Calculated properties

crystal  space group  system  functional  remark  result
GaPtYO₅  #55  -  r2SCAN+U  -  net magnetic moment 0.00 μB per atom
MoSe4  P21  -  r2SCAN+rVV10  -  net magnetic moment 0.00 μB per atom
Cr₃TeSe₂  #166  -  r2SCAN+rVV10  -  density 6.01 g/cm³; cohesive energy 3.75 eV/atom; states at Fermi level 0.36 per eV per atom
Ca5NiPd2N2  P4/mmm  -  r2SCAN  the magnetic order is undecided  net magnetic moment 0.00 μB per atom
GaSmRbH₇  #14  -  r2SCAN  -  volume 14.0 Å³ per atom
Al₂Mn₂YB  #123  -  r2SCAN  -  volume 15.0 Å³ per atom
Cu₄Pd  #84  -  PBEsol+DMFT at 600 K with a fixed double counting  -  magnetic ions' share of the states at the poorer edge of the gap by DMFT, taken as 0 if there is no gap or a wide band sets it 0.00 %
W₃Ti₂C₃  #166  -  r2SCAN  -  density 12.09 g/cm³; energy above competing phases 131 meV/atom; cohesive energy 7.44 eV/atom; states at Fermi level 0.48 per eV per atom
Ta₂NO₇  #6  -  r2SCAN+rVV10  -  formation energy -2.06 eV per atom
Sr2Bi3RuO12  C2  -  r2SCAN  -  theoretical band gap 1.08 eV
Cu₂CoBa₂N₂  #64  double counting: fixed, bands: r2scan, kelvin: 600  r2SCAN+DMFT at 600 K with a fixed double counting  -  magnetic ions' share of the states at the poorer edge of the gap by DMFT, taken as 0 if there is no gap or a wide band sets it 0.00 %
Bi4TeS5  P21/m  -  PET-MAD, harmonic, on a structure that the potential relaxed and DFT didn't  -  lowest optical phonon at Γ (negative if imaginary) by a learned potential -3 cm⁻¹; highest phonon at Γ without the LO shift by a learned potential 295 cm⁻¹; lowest phonon among the waves that double the cell (negative if imaginary) by a learned potential -2 cm⁻¹; top of the phonon spectrum by a learned potential 295 cm⁻¹